* CuAcIO6 in C2: DFT-HSE06 highest Cu on-site moment magnitude within atom-centered spheres 0.77 μ_B
* Sb3As in R-3m: r2SCAN+rVV10 arsenic electric field gradient (V_zz) -1.85 ×10²¹ V/m², η of the EFG at As 0.00, magnitude of C_Q(As) 13.9 MHz, highest As NQR frequency 6.96 MHz
* ZnFr2F5 in P4/mmm: DFT-r2SCAN modulus of the Zn atomic spin moment with SO coupling 0.30 μ_B
* AlBiSe2 in R-3m: r2SCAN+rVV10 reflectivity at 450 nm 39 %, reflectivity at 550 nm 41 %, reflectivity at 633 nm 27 %, reflectivity at 650 nm 26 %